Simulation summary

compound  space group  theory  product of resistivity and electron mean free path along the least favourable axis [×10⁻¹⁶ Ω m²]
tetragonal intermetallic NiIrAu  P4/nmm  r²SCAN  19.0
tetragonal lanthanum scandium rhodium antimonide La2ScRh4Sb3  P-4m2  r²SCAN  47.2